Simulation summary

Calculations on Cd on the Ga site (site 1 of 3) in trigonal Sc2In3Ga3N8 in P3m1, No. 156 (1 in 12) with HSE06 (remark: doubtful: the k-mesh, or the interpolation on it, may be too coarse) yield a calculated max. energy gap near E_F of 1.372 eV.
With r2SCAN, we obtain for cubic Sn6SiO8 in F-43m, No. 216 a calculated max. energy gap near E_F of 1.755 eV and a calculated HOMO-LUMO energy gap ΔE_HL of 1.755 eV.
With MS2, we obtain for Cu on the B site in c-BP (1 in 27) a calculated max. energy gap near E_F of 0.889 eV and a calculated HOMO-LUMO energy gap ΔE_HL of 0.000 eV. As measured, undoped BP (zinc blende, F-43m) has a band gap of 1.97 eV (single crystal, 298 K, indirect, electroluminescence).
Calculations on a neutral Gd vacancy in monoclinic KGdPdO3 in C2/m, No. 12 (36-atom cell) with HSE06 (remark: doubtful) yield a calculated max. energy gap near E_F of 1.136 eV and a total spin moment per cell of 34 μB.
With HSE06, we obtain for Cl on the Te site (3-fold site) in a sheet of Sb2Te3 (1 in 36) a calculated max. energy gap near E_F of 0.936 eV and a calculated HOMO-LUMO energy gap ΔE_HL of 0.000 eV.
With B3PW91, we obtain for Te on the S site in orthorhombic Ag2HgSiS2Se2 in Fmm2, No. 42 (1 in 8) a calculated max. energy gap near E_F of 1.264 eV and a calculated HOMO-LUMO energy gap ΔE_HL of 1.264 eV.
With HSE06+D3(BJ), we obtain for Sb on the Bi site in trigonal GeBiTe3 in P-31m, No. 162 (1 in 6) a calculated max. energy gap near E_F of 0.882 eV and a calculated HOMO-LUMO energy gap ΔE_HL of 0.882 eV.
With r²SCAN+rVV10+SOC, we obtain for a sheet of ZrBrCl a calculated max. energy gap near E_F of 1.079 eV and a calculated HOMO-LUMO energy gap ΔE_HL of 1.079 eV.